DFT results

We ran HISS on a thin (010)-oriented layer of BaMgF4 (approximately 7 Å thick, with H on the outermost F sites) and found that its calculated band gap is 5.00 eV.

When the (010) facet of CdZn3Se2Te2 [Cm, no. 8] (6.3 Å thick layer) is calculated with HISS, the calculated band gap is 3.12 eV.

When Ag2Ga2TeSe3 [Fmm2, no. 42] is calculated with GW (G₀W₀@r2SCAN), the calculated band gap is 0.64 eV.

We ran mBEEF on the (10-10) facet of Sc4CoPd2Zn [R-3m, no. 166] (4.0 Å thick layer) and found that its calculated band gap is 0.00 eV.

We ran HISS on the (11-20) facet of SrPtTeO6 [P312, no. 149] (10.5 Å thick layer) and found that its calculated band gap is 3.06 eV.

We ran r2SCAN+SOC on the (010) facet of Nb3MoRu [Cmcm, no. 63] (16.1 Å thick layer) and found that its calculated band gap is 0.00 eV.

We ran DFT-HSE06 on the (001) facet of CsF2 [I4/mmm, no. 139] (14.2 Å thick layer) and found that its calculated band gap is 0.84 eV.

When PdPtAuZn [I4/mmm, no. 139] is calculated with DFT-HSE06, the calculated band gap is 0.00 eV.

We ran AM05 on the (110) surface of SrCa2Al [P4mm] (10.9 Å film) and found that its calculated band gap is 0.00 eV.

When Al3GaPAs2Sb [P1, no. 1] is calculated with evGW@r2SCAN, the calculated band gap is 1.79 eV.

We ran DFT-HSE06 on AuBi [Fddd] and found that its calculated band gap is 0.00 eV.

When the (110) facet of Mg4RhNi [P4/mmm, no. 123] (8.8 Å thick layer) is calculated with DFT-r2SCAN, the calculated band gap is 0.00 eV.

When Cs2InCrI3Cl3 [Fmm2, no. 42] is calculated with DFT-r2SCAN, the calculated band gap is 0.82 eV.

When the (11-20) surface of RbCrSe2 [R-3m] (7.6 Å film) is calculated with HISS, the calculated band gap is 1.43 eV.

We ran r2SCAN+SOC on the (010) surface of Ca3Zn2As4 [C2/m] (4.1 Å film) and found that its calculated band gap is 1.03 eV.

When the (001) facet of TiNb2Mo6 [P-1, no. 2] (15.1 Å thick layer) is calculated with DFT-HSE06, the calculated band gap is 0.00 eV.

We ran rVV10 on a 2D sheet of Te2Se [P6_3mc, no. 186] (layer count 2) and found that its calculated band gap is 0.39 eV.

We ran r2SCAN+rVV10 on the (001) facet of KGeTe3 [P-1, no. 2] (6.5 Å thick layer) and found that its calculated band gap is 0.47 eV.

When the (100) facet of ScCuOS [P4/nmm, no. 129] (12.6 Å thick layer) is calculated with DFT-HSE06, the calculated band gap is 2.28 eV.

We ran PBEsol+DMFT on a thin (001)-oriented layer of HfVO4 (approximately 10 Å in thickness, {110}-oriented in the parent tetragonal frame, selenium in place of the outermost oxygen) and found that its calculated band gap is 0.00 eV.

When a (10-10) film of AuGa (about 10 Å thick, with Pb for the outermost Ga) is calculated with HSEsol+SOC, the calculated band gap is 0.00 eV.

We ran DFT-HSE06 on the (010) facet of Ti2VSi2Ge [Cmmm, no. 65] (10.7 Å thick layer) and found that its calculated band gap is 0.00 eV.

We ran PBEsol+D3 on the (11-20) surface of CaCuSb [P63/mmc] (6.6 Å film) and found that its calculated band gap is 0.44 eV.

When Y2Sc6AlGaN10 [C2, no. 5] is calculated with mBJ, the calculated band gap is 1.36 eV.